Computed values

r²SCAN gives an O atom (bonded to 2 In and 1 Ga; 2.68 Å from the defect) at an O vacancy holding two H (charge 0; as two H on metals; the missing O was bonded to 1 In and 2 Ga; nearest metals Ga at 1.8 Å, In at 2.1 Å, Ga at 2.9 Å, Ga at 3.0 Å and Ga at 3.3 Å) in a-InGaO (In:Ga = 1:1) (remark: not checked against measurements; a learned potential made the glass; includes a lasting rearrangement of the glass; with the core hole its sign may differ) an initial-state O 1s binding-energy shift (relative to its element's mean in the defect-free film) of -0.36 eV and an initial-state O 1s binding-energy shift (relative to the same atom without the defect) of -0.36 eV.

r²SCAN predicts that an O atom (bonded to 2 In, 1 Ga and 1 Zn; 3.61 Å from the defect) at an O vacancy (charge +2; the missing O was bonded to 1 In, 1 Ga and 2 Zn; nearest metals Zn at 2.3 Å, Zn at 2.3 Å, Ga at 2.9 Å, Ga at 3.2 Å and In at 3.7 Å) in amorphous In-Ga-Zn oxide (In:Ga:Zn = 4:2:3) (remark: not checked against measurements; a learned potential made the glass; includes a lasting rearrangement of the glass; without the cell's charged background, about 0.2 eV higher per unit of positive charge; with the core hole its sign may differ) has an initial-state O 1s binding-energy shift (relative to its element's mean in the defect-free film) of 0.51 eV and an initial-state O 1s binding-energy shift (relative to the same atom without the defect) of 0.04 eV.

r²SCAN predicts that an O atom (bonded to 1 In, 1 Ga and 1 Zn; to 1 In, 1 Ga and 2 Zn without the defect; 3.67 Å from the defect) at an O vacancy (charge +2; the missing O was bonded to 1 In, 1 Ga and 1 Zn; nearest metals In at 2.2 Å, Ga at 2.4 Å, Zn at 2.7 Å, Zn at 2.8 Å and In at 3.2 Å) in amorphous InGaZnO₄ (remark: not checked against measurements; a learned potential made the glass; without the cell's charged background, about 0.2 eV higher per unit of positive charge; with the core hole its sign may differ) has an initial-state O 1s binding-energy shift (relative to its element's mean in the defect-free film) of -0.11 eV and an initial-state O 1s binding-energy shift (relative to the same atom without the defect) of -0.33 eV.

r²SCAN predicts that an O atom (neighbours Ga at 1.83 Å (which has 4 O), Zn at 1.93 Å (3 O), In at 2.16 Å (6 O); 3.09 Å from the defect) at an O vacancy holding one H (charge -1; as H on metal; the missing O was bonded to 2 In, 1 Ga and 1 Zn; nearest metals Zn at 1.9 Å, In at 2.0 Å, In at 2.5 Å, Ga at 2.6 Å and Zn at 3.2 Å) in amorphous In-Ga-Zn oxide (In:Ga:Zn = 2:1:2) (remark: not checked against measurements; a learned potential made the glass; metals trap two of the electrons, and in HSE06 such forms are almost never as stable as charge +1; without the cell's charged background, about 0.2 eV higher per unit of positive charge; with the core hole its sign may differ) has an initial-state O 1s binding-energy shift (relative to its element's mean in the defect-free film) of -0.05 eV and an initial-state O 1s binding-energy shift (relative to the same atom without the defect) of -0.54 eV.

r²SCAN gives an O atom (bonded to 1 In and 3 Zn; 2.51 Å from the defect) at an O vacancy holding one H (charge -1; as H on metal; the missing O was bonded to 2 In and 2 Zn; nearest metals In at 1.6 Å, In at 1.9 Å, In at 2.5 Å, Zn at 2.5 Å and Zn at 2.8 Å) in amorphous oxide with a metal composition of In:Ga:Zn = 5:1:6 (remark: not checked against measurements; a learned potential made the glass; it may ionize in a larger cell; metals trap two of the electrons, and in HSE06 such forms are almost never as stable as charge +1; includes a lasting rearrangement of the glass; without the cell's charged background, about 0.2 eV higher per unit of positive charge; with the core hole its sign may differ) an initial-state O 1s binding-energy shift (relative to its element's mean in the defect-free film) of -0.29 eV and an initial-state O 1s binding-energy shift (relative to the same atom without the defect) of -0.02 eV.

r²SCAN predicts that an O atom (bonded to 4 In; 3.68 Å from the defect) at an O vacancy holding one H (charge +1; as H on metal; the missing O was bonded to 4 In; nearest metals In at 2.2 Å, In at 2.2 Å, In at 2.3 Å, In at 2.3 Å and In at 3.4 Å) in amorphous oxide with a metal composition of In:Ga:Zn = 10:1:1 (remark: not checked against measurements; a learned potential made the glass; without the cell's charged background, about 0.2 eV higher per unit of positive charge; with the core hole its sign may differ) has an initial-state O 1s binding-energy shift (relative to its element's mean in the defect-free film) of -0.18 eV and an initial-state O 1s binding-energy shift (relative to the same atom without the defect) of -0.14 eV.

r²SCAN predicts that an O atom (bonded to 3 In; to 3 In and 1 Zn without the defect; 3.07 Å from the defect) at an O vacancy holding two H (charge +2; as one H on metal and a hydroxyl; the missing O was bonded to 2 In and 1 Zn; nearest metals Zn at 1.9 Å, In at 2.0 Å, In at 2.3 Å, In at 3.2 Å and In at 3.4 Å) in amorphous In-Zn oxide (In:Zn = 1:1) (remark: not checked against measurements; a learned potential made the glass; without the cell's charged background, about 0.2 eV higher per unit of positive charge; with the core hole its sign may differ) has an initial-state O 1s binding-energy shift (relative to its element's mean in the defect-free film) of -0.10 eV and an initial-state O 1s binding-energy shift (relative to the same atom without the defect) of -0.22 eV.

r²SCAN gives an O atom (bonded to 3 In; 3.61 Å from the defect) at interstitial H (charge -1; as H on metal; nearest metals In at 1.8 Å, In at 2.0 Å, Ga at 2.8 Å, In at 3.0 Å and Ga at 3.1 Å) in a-InGaO (In:Ga = 3:1) (remark: not checked against measurements; a learned potential made the glass; usually not the lowest form at this charge; without the cell's charged background, about 0.2 eV higher per unit of positive charge; with the core hole its sign may differ) an initial-state O 1s binding-energy shift (relative to its element's mean in the defect-free film) of -0.55 eV and an initial-state O 1s binding-energy shift (relative to the same atom without the defect) of -0.05 eV.

r²SCAN predicts that an O atom (bonded to 1 In and 3 Zn; 2.93 Å from the defect) at an O vacancy (charge 0; the missing O was bonded to 1 In, 1 Ga and 1 Zn; nearest metals Zn at 1.5 Å, Ga at 1.7 Å, In at 2.1 Å, Ga at 2.9 Å and Zn at 3.5 Å) in amorphous In-Ga-Zn oxide (In:Ga:Zn = 2:1:1) (remark: not checked against measurements; a learned potential made the glass; with the core hole its sign may differ) has an initial-state O 1s binding-energy shift (relative to its element's mean in the defect-free film) of 0.03 eV and an initial-state O 1s binding-energy shift (relative to the same atom without the defect) of 0.01 eV.

r²SCAN gives an O atom (bonded to 1 In and 3 Zn; 2.87 Å from the defect) at an O vacancy (charge 0; the missing O was bonded to 1 In and 2 Zn; nearest metals Zn at 1.6 Å, Zn at 1.7 Å, In at 1.9 Å, Zn at 3.0 Å and Zn at 3.0 Å) in amorphous oxide with a metal composition of In:Ga:Zn = 1:3:6 (remark: not checked against measurements; a learned potential made the glass; with the core hole its sign may differ) an initial-state O 1s binding-energy shift (relative to its element's mean in the defect-free film) of 0.36 eV and an initial-state O 1s binding-energy shift (relative to the same atom without the defect) of 0.06 eV.

r²SCAN gives an O atom (bonded to 3 Ga; 2.69 Å from the defect) at an O vacancy (charge 0; the missing O was bonded to 3 Ga; nearest metals Ga at 1.5 Å, Ga at 1.8 Å, Ga at 2.1 Å, Ga at 3.2 Å and Ga at 3.5 Å) in a-InGaO (In:Ga = 1:5) (remark: not checked against measurements; a learned potential made the glass; with the core hole its sign may differ) an initial-state O 1s binding-energy shift (relative to its element's mean in the defect-free film) of -0.10 eV and an initial-state O 1s binding-energy shift (relative to the same atom without the defect) of -0.15 eV.

r²SCAN predicts that an O atom (bonded to 1 In and 3 Zn; 3.86 Å from the defect) at interstitial H (charge +1; as a hydroxyl; nearest metals Ga at 2.4 Å, Zn at 2.5 Å, Zn at 2.6 Å, Zn at 2.8 Å and Ga at 2.9 Å) in amorphous oxide with a metal composition of In:Ga:Zn = 1:1:2 (remark: not checked against measurements; a learned potential made the glass; without the cell's charged background, about 0.2 eV higher per unit of positive charge; with the core hole its sign may differ) has an initial-state O 1s binding-energy shift (relative to its element's mean in the defect-free film) of 0.25 eV and an initial-state O 1s binding-energy shift (relative to the same atom without the defect) of 0.09 eV.